{"compound": "Zn/Hf co-substituted AlN in the layered hexagonal phase, kept flat, with cation-site fractions of 8.33% and 8.33%, respectively", "system": "lattice-matched in plane to wurtzite (0001), biaxially strained by +3%, one SQS supercell (Al40Zn4Hf4N48)", "method": "r2SCAN+rVV10", "remark": "not checked against measurements", "a [Å]": 3.256, "c lattice parameter [Å]": 4.365}
{"compound": "anatase cell of 24 TiO2 units in which yttrium replaces 2 of the titanium atoms and 1 oxygen atom is missing", "system": "lowest-energy configuration found, zero stress, space group Pm, axes of the ideal anatase cell with a ≤ b", "method": "LDA", "remark": "not checked against measurements", "lattice constant a [Å]": 3.758, "cell parameter along the b axis [Å]": 3.759, "unit cell parameter c [Å]": 9.732, "V/f.u. [Å3]": 34.37}
{"compound": "wurtzite GaN with Ca on 25% of the cation sites and Nb on 12.5% of the cation sites", "system": "stress-free, one quasi-random Ga30Ca12Nb6N48 cell", "method": "r²SCAN", "remark": "not checked against measurements", "a [Å]": 3.363, "c lattice parameter [Å]": 5.426}
{"compound": "layered hexagonal (held flat) GaN with Sr on 8.33% of the cation sites and Ge on 8.33% of the cation sites", "system": "stress-free, one quasi-random Ga40Sr4Ge4N48 cell", "method": "LDA", "remark": "not checked against measurements", "a [Å]": 3.372, "c lattice parameter [Å]": 4.617}